As2BiY3 (P-3m1), P-3m1 order with 17% unlike pairs by MACE-MPA-0 (machine-learned potential) → energy relative to the P-3m1 ordering with 33% unlike pairs -0.484 meV per atom
S3SrY2 (P-3m1), P-3m1 order with 17% unlike pairs by r²SCAN-L (remark: doubtful: it includes the strain energy of another functional's geometry) → energy relative to the P-3m1 ordering with 33% unlike pairs 7.790 meV per atom